Calculated properties

DFT-r2SCAN predicts that Dy2InGe2 (space group P4/mbm, no. 127) has a PDOS(E_F) of dysprosium 5d orbitals per eV per atom of Dy of 0.52, a PDOS(E_F) of indium 5s orbitals per eV per atom of In of 0.26, a PDOS(E_F) of indium 5p orbitals per eV per atom of In of 0.21, a PDOS(E_F) of germanium 4s orbitals per eV per atom of Ge of 0.070 and a PDOS(E_F) of germanium 4p orbitals per eV per atom of Ge of 0.22. DFT-r2SCAN gives CrAlB4 (space group Immm, no. 71) a spectral reflectance R(λ) at 450 nm of 42 %, a spectral reflectance R(λ) at 550 nm of 40 %, a spectral reflectance R(λ) at 633 nm of 40 % and a spectral reflectance R(λ) at 650 nm of 40 %. DFT-r2SCAN predicts that Cu2NiAl (space group Pmmn) has a (ρλ)_max (worst transport axis) of 9.89 ×10⁻¹⁶ Ω m². DFT-r2SCAN predicts that Y5Ru2Bi (space group I4/mcm) has a mean interband ε″ (800–2500 nm) of 34. r2SCAN+rVV10 predicts that AgAuI6 (space group P-1, no. 2) has an average QTAIM atomic volume of Ag of 22.0 Å³, an average QTAIM atomic volume of Au of 22.8 Å³ and an average QTAIM atomic volume of I of 41.8 Å³. DFT-r2SCAN predicts that dicobalt germanide (Co2Ge) (space group P4/nmm, no. 129) has a ρ_calc of 8.61 g/cm³. As measured, Co2Ge (hexagonal, P63/mmc) has a density of 8.91 g/cm³ (theoretical). DFT-r2SCAN gives Ba4ScNb3O12 (space group Im-3m, no. 229) a wavelength at the reflectance minimum of 690 nm and a R_min at the reflectivity dip of 2 %. DFT-r2SCAN gives URh6In (space group P4/mmm, no. 123) an ω_p of 4.31 eV, a v_F,rms of 4.04 ×10⁵ m/s, a ρ_0λ product of 11.2 ×10⁻¹⁶ Ω m², a smallest principal plasma frequency of 4.18 eV, a maximum plasma frequency of 4.37 eV and a resistivity scaling figure of merit ρλ for the best axis of 11.0 ×10⁻¹⁶ Ω m². r2SCAN+SOC gives NaTl2SbO6 (space group R3, no. 146) a VB spin splitting of 12 meV, a spin-splitting parameter α of the valence band of 0.07 eV Å, an energy separation of the spin-split conduction bands of 0.00 meV and a k-linear conduction-band spin-splitting coefficient of 0.11 eV Å. r2SCAN+U+rVV10 gives manganese(IV) fluoride (MnF4) (space group C2/c, no. 15) an average Mn Bader charge of 2.26 e and an average F Bader charge of -0.57 e. DFT-r2SCAN gives CuAu12Al6 (space group R-3) a ΔE_f of -0.23 eV/atom. DFT-r2SCAN predicts that ThRhP (space group P63/mmc, no. 194) has a number of electrons in occupied 6d states per Th atom of 2.6, a centroid of the occupied Th 6d PDOS (E_F = 0) of -3.34 eV, a number of electrons in occupied 5f states per Th atom of 0.6, a centroid of the occupied Th 5f PDOS (E_F = 0) of -2.17 eV, a number of electrons in occupied 4d states per Rh atom of 8.3 and a centroid of the occupied Rh 4d PDOS (E_F = 0) of -3.02 eV.